Relaxed structures from a DFT study of Sb on As's site at the As core of the 30° Shockley partial in GaAs (F-43m)

They can include metastable forms and reference structures, such as a clean host or a free molecule. Learned potentials proposed many of the starting structures, and made any amorphous part.

The defect in the dipole's cell (As287Ga288Sb, charge -2), relaxed in r2SCAN:
576
Lattice="21.4436 -19.6645 0.9696 20.3312 19.6645 -0.8532 0 0 16.0337" pbc="T T T"
As 12.495 9.408 -0.358
Ga 28.73 10.255 -0.289
As 17.197 6.133 -0.184
As 24.156 6.129 -0.152
Ga 19.515 6.943 -0.151
Ga 26.461 6.951 -0.205
As 19.492 9.398 -0.162
As 26.433 9.402 -0.209
Ga 14.828 10.216 -0.232
Ga 21.808 10.214 -0.156
As 14.853 12.677 -0.203
Ga 17.253 3.677 -0.119
Ga 24.219 3.676 -0.098
As 21.813 12.668 -0.12
Ga 17.185 13.488 -0.128
Ga 24.126 13.493 -0.15
As 24.16 15.944 -0.074
Ga 15.125 0.403 0.035
Ga 22.029 0.401 0.045
As 17.245 15.942 -0.041
Ga 19.576 16.775 -0.01
As 12.856 -0.422 0.12
Ga 12.937 -2.875 0.248
Ga 26.859 -2.858 0.236
As 29.294 -6.94 0.403
Ga 10.709 -6.175 0.434
As 10.675 -3.751 0.433
As 31.639 -3.586 0.395
Ga 31.621 -6.069 0.496
As 8.396 -6.978 0.593
Ga 6.138 -2.878 0.728
Ga 33.995 -2.808 0.864
As 6.227 -0.421 0.942
Ga 3.97 0.416 0.958
As 41.19 -0.426 1.126
Ga 38.912 0.412 1.176
As 4.231 2.874 1.215
As 34.155 -0.366 1.283
Ga 6.599 3.671 1.308
As 6.643 6.137 1.391
Ga 34.488 3.748 1.507
As 34.529 6.189 1.535
Ga 8.99 6.921 1.558
Ga 11.328 10.253 1.619
As 11.413 2.79 1.699
As 32.187 2.998 1.674
As 13.686 6.124 1.722
Ga 29.91 7.011 1.67
As 29.892 9.449 1.69
As 9.426 -0.558 1.765
Ga 13.72 3.659 1.798
Ga 27.679 3.687 1.849
As 27.624 6.143 1.79
Ga 16.011 6.941 1.804
As 16 9.401 1.785
As 22.965 9.394 1.844
Ga 18.325 10.214 1.839
Ga 25.275 10.215 1.805
As 25.269 12.663 1.838
As 18.432 2.857 1.907
As 25.384 2.859 1.909
Ga 20.742 3.671 1.918
As 20.681 6.125 1.861
Ga 22.993 6.942 1.853
As 18.342 12.671 1.877
Ga 20.664 13.492 1.896
As 23.223 -0.42 2.045
As 30.039 -0.408 1.952
Ga 25.52 0.406 2.007
As 20.716 15.946 1.981
Ga 23.04 16.781 1.96
As 16.256 -0.412 2.082
Ga 11.599 0.344 2.102
Ga 18.555 0.405 2.053
As 18.725 -16.789 2.214
Ga 21.041 -15.961 2.185
As 21.045 -3.687 2.185
Ga 16.384 -2.863 2.198
Ga 23.355 -2.872 2.19
As 21.109 -13.504 2.257
Ga 16.501 -12.667 2.311
Ga 23.432 -12.687 2.272
As 16.505 -10.218 2.329
As 23.453 -10.23 2.294
Ga 18.814 -9.405 2.289
Ga 25.779 -9.421 2.34
As 18.792 -6.953 2.266
As 25.77 -6.962 2.308
Ga 14.144 -6.133 2.331
Ga 21.102 -6.139 2.255
As 14.087 -3.683 2.27
As 28.051 -3.681 2.284
Ga 30.37 -2.821 2.32
Ga 11.87 -9.401 2.445
Ga 28.094 -6.138 2.379
Ga 9.525 -2.851 2.449
Ga 32.164 0.658 2.376
As 30.451 -10.262 2.487
As 11.843 -6.955 2.451
As 32.791 -6.934 2.537
Ga 7.242 -6.175 2.622
As 7.256 -3.744 2.693
Ga 35.132 -6.15 2.759
As 35.185 -3.692 2.846
Ga 37.542 -2.892 2.943
As 2.848 -0.418 2.974
Ga 0.562 0.415 3.04
Ga 7.571 0.377 2.955
As 37.774 -0.439 3.159
Ga 35.496 0.364 3.251
As 7.779 2.831 3.325
As 35.614 2.852 3.46
Ga 10.152 3.583 3.616
As 10.163 6.073 3.602
Ga 33.378 7.004 3.55
Ga 31.083 3.855 3.688
As 31.05 6.269 3.677
Ga 12.489 6.927 3.7
As 12.494 9.405 3.651
Ga 28.74 10.237 3.719
As 14.924 2.847 3.841
As 28.841 2.865 3.84
As 17.189 6.124 3.824
Ga 26.466 6.957 3.8
As 19.49 9.394 3.845
As 26.435 9.406 3.798
Ga 14.825 10.219 3.777
As 14.846 12.683 3.808
As 21.918 2.854 3.931
Ga 17.243 3.667 3.891
Ga 24.219 3.674 3.907
As 24.161 6.128 3.854
Ga 19.509 6.938 3.858
Ga 21.808 10.214 3.852
As 21.817 12.669 3.889
Ga 17.179 13.489 3.884
Ga 24.133 13.493 3.861
As 24.175 15.948 3.942
As 19.761 -0.417 4.048
Ga 22.055 0.402 4.034
Ga 28.913 0.384 3.976
As 17.234 15.945 3.978
Ga 19.567 16.776 4
As 26.63 -0.422 4.053
Ga 15.051 0.396 4.074
As 22.187 -16.785 4.181
Ga 17.577 -15.965 4.234
Ga 24.524 -15.964 4.194
As 17.57 -3.688 4.197
As 24.534 -3.695 4.217
Ga 19.871 -2.869 4.174
As 12.744 -0.434 4.171
As 17.642 -13.507 4.297
As 24.59 -13.504 4.278
Ga 19.954 -12.687 4.268
As 19.97 -10.23 4.289
Ga 15.348 -9.402 4.339
Ga 22.287 -9.414 4.293
As 15.323 -6.956 4.318
As 22.27 -6.96 4.268
Ga 17.627 -6.138 4.267
Ga 24.59 -6.149 4.296
Ga 12.926 -2.878 4.286
Ga 26.849 -2.867 4.252
Ga 26.925 -12.692 4.351
As 13.045 -10.224 4.416
As 26.952 -10.228 4.362
As 29.297 -6.937 4.411
As 31.654 -3.584 4.4
Ga 29.287 -9.413 4.465
Ga 10.678 -6.128 4.472
Ga 31.626 -6.068 4.502
As 10.63 -3.67 4.483
As 8.389 -6.986 4.607
Ga 6.164 -2.896 4.741
Ga 34.032 -2.846 4.856
As 6.348 -0.435 4.926
Ga 32.245 0.654 4.858
Ga 4.055 0.414 4.978
As 41.156 -0.423 5.136
Ga 38.868 0.413 5.207
As 4.243 2.875 5.225
As 34.362 -0.432 5.277
Ga 6.6 3.677 5.31
As 6.645 6.14 5.396
Ga 34.508 3.752 5.478
As 34.537 6.19 5.528
As 32.224 2.978 5.636
Ga 8.989 6.923 5.569
Ga 11.326 10.253 5.627
As 11.379 2.776 5.715
As 13.675 6.107 5.734
Ga 29.905 7.013 5.709
As 29.892 9.447 5.714
Ga 13.713 3.637 5.811
Ga 27.671 3.688 5.826
As 27.619 6.143 5.798
Ga 16.004 6.931 5.813
As 15.996 9.392 5.791
Ga 18.323 10.207 5.846
Ga 25.273 10.207 5.816
As 30.237 -0.35 5.948
As 18.441 2.856 5.91
As 25.378 2.858 5.917
Ga 20.748 3.671 5.924
As 20.684 6.124 5.867
Ga 22.995 6.939 5.858
As 22.963 9.391 5.852
As 18.341 12.663 5.882
As 25.262 12.654 5.855
Ga 20.663 13.488 5.902
As 16.312 -0.424 6.044
Ga 18.597 0.405 6.032
Ga 25.486 0.404 6.041
As 20.714 15.943 5.984
Ga 23.034 16.781 5.967
As 23.202 -0.424 6.062
As 18.715 -16.788 6.225
Ga 21.037 -15.961 6.196
As 21.043 -3.689 6.191
Ga 16.41 -2.876 6.196
Ga 23.352 -2.875 6.198
Ga 11.613 0.357 6.234
As 21.105 -13.504 6.266
Ga 16.506 -12.666 6.312
Ga 23.43 -12.685 6.281
As 16.507 -10.218 6.333
As 23.454 -10.227 6.303
Ga 18.815 -9.406 6.295
As 18.792 -6.955 6.272
As 25.777 -6.952 6.319
Ga 14.164 -6.16 6.331
Ga 21.102 -6.141 6.262
As 14.122 -3.713 6.263
As 28.073 -3.661 6.289
Ga 30.397 -2.783 6.319
Ga 11.882 -9.442 6.431
Ga 25.781 -9.414 6.354
As 11.87 -7.007 6.418
Ga 28.104 -6.124 6.387
As 30.45 -10.261 6.497
As 32.786 -6.934 6.548
Ga 7.237 -6.198 6.639
Ga 9.536 -2.999 6.606
As 7.231 -3.765 6.732
Ga 35.126 -6.149 6.777
As 35.168 -3.689 6.879
Ga 37.519 -2.879 6.959
As 2.85 -0.418 6.952
Ga 0.569 0.417 7.016
Ga 7.35 0.399 7.033
As 37.686 -0.418 7.197
As 9.538 -0.625 7.274
Ga 35.397 0.447 7.331
As 7.757 2.834 7.333
As 35.593 2.904 7.479
Ga 10.151 3.58 7.646
As 10.155 6.069 7.614
Ga 33.379 6.978 7.555
Ga 31.082 3.73 7.674
As 31.071 6.179 7.675
Ga 12.486 6.924 7.71
As 12.492 9.402 7.658
Ga 28.729 10.236 7.732
As 14.95 2.846 7.846
As 28.811 2.886 7.839
As 17.196 6.13 7.832
Ga 26.461 6.944 7.811
As 26.431 9.394 7.809
Ga 14.825 10.211 7.784
As 14.849 12.673 7.812
Ga 28.995 0.442 7.912
As 21.92 2.853 7.94
Ga 17.26 3.676 7.894
Ga 24.221 3.675 7.916
As 24.156 6.126 7.864
Ga 19.515 6.942 7.865
As 19.49 9.395 7.854
Ga 21.807 10.212 7.861
As 21.809 12.665 7.9
Ga 17.181 13.485 7.886
Ga 24.122 13.487 7.875
As 26.697 -0.41 8.031
Ga 15.211 0.402 8.049
Ga 22.046 0.4 8.05
As 17.237 15.94 7.973
As 24.145 15.937 7.956
Ga 19.566 16.775 8.001
As 12.965 -0.463 8.129
As 19.757 -0.419 8.058
As 22.189 -16.785 8.187
Ga 17.575 -15.957 8.248
Ga 24.526 -15.964 8.206
As 17.577 -3.693 8.206
As 24.54 -3.686 8.224
Ga 19.875 -2.87 8.183
As 17.637 -13.5 8.308
As 24.589 -13.505 8.285
Ga 19.951 -12.683 8.277
As 19.969 -10.226 8.298
Ga 15.346 -9.418 8.348
Ga 22.287 -9.411 8.302
As 15.327 -6.97 8.329
As 22.272 -6.955 8.276
Ga 17.629 -6.145 8.275
Ga 24.592 -6.142 8.304
Ga 12.987 -2.924 8.283
Ga 26.858 -2.859 8.253
Ga 26.928 -12.705 8.365
As 13.044 -10.248 8.42
As 26.953 -10.237 8.373
As 29.293 -6.938 8.421
As 31.638 -3.585 8.412
Ga 29.285 -9.414 8.475
Ga 10.738 -6.301 8.467
Ga 31.62 -6.068 8.513
As 10.756 -3.897 8.479
As 8.397 -6.998 8.62
Ga 6.117 -2.887 8.766
Ga 33.994 -2.806 8.879
As 6.174 -0.429 8.993
Ga 3.925 0.422 9.013
As 41.172 -0.425 9.114
Ga 38.899 0.415 9.175
As 4.223 2.873 9.246
As 34.154 -0.364 9.297
Ga 6.6 3.649 9.344
As 6.643 6.12 9.414
Ga 34.486 3.748 9.524
As 34.527 6.189 9.552
Ga 8.986 6.918 9.585
Ga 11.325 10.251 9.635
As 11.433 2.792 9.711
As 32.186 2.997 9.692
As 13.691 6.124 9.739
Ga 29.909 6.998 9.687
As 29.897 9.432 9.708
Ga 13.746 3.661 9.816
As 27.623 6.135 9.807
Ga 16.016 6.942 9.822
As 15.999 9.4 9.801
Ga 25.277 10.213 9.823
As 9.589 -0.633 9.855
As 18.446 2.859 9.919
As 25.382 2.857 9.926
Ga 20.752 3.675 9.932
Ga 27.678 3.681 9.866
As 20.687 6.128 9.876
Ga 22.997 6.943 9.869
As 22.966 9.394 9.861
Ga 18.324 10.212 9.856
As 18.334 12.668 9.893
As 25.272 12.661 9.859
Ga 20.654 13.487 9.913
As 30.038 -0.407 9.971
Ga 25.519 0.404 10.025
As 20.693 15.94 9.996
Ga 23.008 16.775 9.981
As 16.349 -0.423 10.072
As 23.222 -0.42 10.063
Ga 11.791 0.37 10.091
Ga 18.621 0.409 10.056
As 18.719 -16.787 10.229
Ga 21.035 -15.958 10.201
As 21.046 -3.686 10.202
Ga 16.427 -2.877 10.209
Ga 23.356 -2.871 10.207
As 21.104 -13.501 10.273
Ga 16.499 -12.669 10.328
Ga 23.427 -12.686 10.289
As 16.504 -10.22 10.347
As 23.449 -10.228 10.311
Ga 18.813 -9.406 10.306
As 18.792 -6.954 10.285
As 25.767 -6.96 10.328
Ga 14.174 -6.169 10.343
Ga 21.102 -6.139 10.272
As 14.142 -3.719 10.287
As 28.049 -3.68 10.302
Ga 30.369 -2.821 10.338
Ga 25.777 -9.42 10.362
Ga 28.092 -6.137 10.398
Ga 9.588 -3.03 10.448
Ga 32.164 0.657 10.394
As 30.449 -10.265 10.506
Ga 11.896 -9.48 10.453
As 11.898 -7.059 10.453
As 32.789 -6.935 10.553
Ga 7.247 -6.178 10.648
As 7.258 -3.739 10.723
Ga 35.13 -6.15 10.775
As 35.182 -3.692 10.862
Ga 37.538 -2.89 10.958
As 2.751 -0.424 10.975
Ga 7.517 0.336 10.996
Ga 0.492 0.421 11.04
As 37.773 -0.437 11.17
Ga 35.496 0.366 11.266
As 7.815 2.792 11.341
As 35.61 2.855 11.479
As 10.17 6.064 11.616
Ga 33.381 6.994 11.579
Ga 10.194 3.57 11.655
Ga 31.082 3.852 11.707
As 31.051 6.266 11.697
Ga 12.494 6.931 11.716
As 12.494 9.408 11.666
Ga 28.739 10.229 11.733
As 17.2 6.133 11.84
Ga 26.465 6.952 11.817
As 26.434 9.399 11.815
Ga 14.825 10.222 11.793
As 14.843 12.684 11.824
As 14.953 2.855 11.857
As 21.919 2.855 11.949
As 28.84 2.864 11.859
Ga 17.263 3.678 11.903
Ga 24.219 3.673 11.925
As 24.161 6.126 11.871
Ga 19.517 6.943 11.873
As 19.492 9.397 11.861
Ga 21.808 10.213 11.869
As 21.811 12.666 11.904
Ga 17.176 13.49 11.901
Ga 24.123 13.489 11.877
Ga 15.178 0.404 12.042
Ga 28.91 0.383 11.996
As 17.226 15.945 11.995
As 24.154 15.939 11.951
Ga 19.555 16.777 12.019
As 12.921 -0.439 12.119
As 19.768 -0.415 12.08
As 26.627 -0.421 12.074
Ga 22.06 0.403 12.059
As 22.172 -16.784 12.198
Ga 24.512 -15.958 12.22
As 17.581 -3.688 12.225
As 24.531 -3.693 12.237
Ga 19.879 -2.867 12.196
Ga 17.572 -15.963 12.252
As 17.638 -13.505 12.317
As 24.583 -13.5 12.294
Ga 19.95 -12.684 12.286
As 19.966 -10.227 12.309
Ga 22.283 -9.412 12.311
As 15.33 -6.962 12.349
As 22.267 -6.957 12.288
Ga 17.631 -6.139 12.29
Ga 24.587 -6.147 12.315
Ga 12.966 -2.901 12.277
Ga 26.847 -2.866 12.27
Ga 26.925 -12.706 12.375
As 26.953 -10.237 12.38
Ga 15.35 -9.408 12.363
As 29.296 -6.938 12.428
Ga 10.731 -6.241 12.446
As 10.716 -3.823 12.445
As 31.654 -3.585 12.417
As 13.051 -10.238 12.454
Ga 29.286 -9.415 12.484
Ga 31.626 -6.069 12.519
As 8.404 -6.998 12.621
Ga 6.126 -2.866 12.761
Ga 34.033 -2.846 12.873
As 6.167 -0.411 12.938
Ga 32.248 0.653 12.878
Ga 3.919 0.418 12.969
As 41.134 -0.423 13.159
Ga 38.852 0.412 13.227
As 4.227 2.868 13.24
As 34.368 -0.432 13.296
Ga 6.612 3.627 13.336
As 6.649 6.107 13.409
Ga 34.508 3.754 13.503
Sb 9.426 -0.537 13.585
As 34.536 6.193 13.561
Ga 8.99 6.911 13.586
Ga 11.325 10.25 13.644
As 11.455 2.823 13.73
As 32.224 2.977 13.656
As 13.7 6.144 13.747
Ga 29.905 7.016 13.728
As 29.893 9.45 13.732
Ga 13.753 3.687 13.827
Ga 27.67 3.689 13.845
As 27.619 6.144 13.816
Ga 16.023 6.954 13.829
As 16.005 9.409 13.808
Ga 25.272 10.207 13.831
As 18.441 2.859 13.932
As 25.376 2.859 13.936
Ga 20.748 3.672 13.943
As 20.684 6.125 13.885
Ga 22.995 6.939 13.875
As 22.963 9.39 13.868
Ga 18.33 10.216 13.863
As 18.343 12.67 13.899
As 25.262 12.652 13.863
Ga 20.663 13.49 13.919
As 30.238 -0.35 13.965
As 20.709 15.943 14
Ga 23.026 16.78 13.98
As 16.306 -0.414 14.084
As 23.195 -0.422 14.091
Ga 11.75 0.391 14.101
Ga 18.592 0.408 14.066
Ga 25.482 0.405 14.063
As 18.708 -16.788 14.243
Ga 21.028 -15.959 14.214
As 21.04 -3.686 14.218
Ga 16.407 -2.867 14.217
Ga 23.35 -2.873 14.22
As 21.102 -13.502 14.284
Ga 16.505 -12.664 14.336
Ga 23.426 -12.683 14.299
As 23.452 -10.225 14.319
Ga 18.813 -9.403 14.318
As 18.789 -6.951 14.3
As 25.777 -6.953 14.334
Ga 21.099 -6.139 14.285
As 14.119 -3.698 14.291
As 28.073 -3.661 14.306
Ga 30.398 -2.784 14.337
As 16.505 -10.215 14.361
Ga 25.781 -9.414 14.369
Ga 14.159 -6.147 14.353
Ga 28.104 -6.124 14.403
As 30.45 -10.27 14.512
Ga 11.882 -9.434 14.467
As 11.87 -7.001 14.461
Ga 9.537 -2.973 14.454
As 32.786 -6.935 14.564
Ga 7.232 -6.188 14.645
As 7.237 -3.761 14.718
Ga 35.126 -6.149 14.795
As 35.169 -3.689 14.898
Ga 37.52 -2.879 14.98
As 2.807 -0.42 14.978
Ga 0.541 0.418 15.045
Ga 7.471 0.372 15.021
As 37.693 -0.419 15.227
Ga 35.402 0.443 15.355
As 7.781 2.823 15.368
As 35.595 2.901 15.499
As 10.165 6.066 15.625
Ga 33.374 6.996 15.585
Ga 10.168 3.571 15.657
Ga 31.084 3.735 15.692
As 31.071 6.186 15.694
Ga 12.489 6.931 15.724
Ga 28.997 0.444 15.929
As 14.943 2.856 15.867
As 28.812 2.888 15.856
As 26.699 -0.409 16.049
As 21.916 2.854 15.961
As 19.733 -0.415 16.097
As 22.184 -16.785 16.201
Ga 24.522 -15.96 16.218
As 17.56 -3.683 16.237
As 24.542 -3.686 16.242
Ga 19.863 -2.867 16.208
Ga 17.575 -15.959 16.268
As 17.64 -13.501 16.327
As 24.589 -13.502 16.3
Ga 19.952 -12.683 16.296
As 19.971 -10.227 16.317
Ga 22.288 -9.411 16.32
As 22.274 -6.955 16.294
Ga 17.618 -6.135 16.3
Ga 24.594 -6.142 16.321
Ga 26.931 -12.709 16.37
As 26.954 -10.239 16.383
Ga 15.339 -9.403 16.373
As 15.313 -6.953 16.359
As 13.034 -10.223 16.463
Ga 29.286 -9.417 16.488
